Simulation summary

At the r²SCAN level, LaPd4Au (Cmmm) shows a nearest neighbours (Pd–Pd) of 2.68 Å, a nearest neighbours (Pd–Au) of 2.70 Å and a nearest neighbours (La–Pd) of 3.07 Å.